| Formula | Space group | Theory | in-plane strain for the best simple symmetry-conserving match to (111)-oriented GaAs [%] |
|---|---|---|---|
| BaCuAlSi$_2$S$_7$ | P3$_1$ | DFT-r2SCAN | 2.2 |
| LaCuBeSi$_2$S$_7$ | P3$_1$ | DFT-r2SCAN | 2.0 |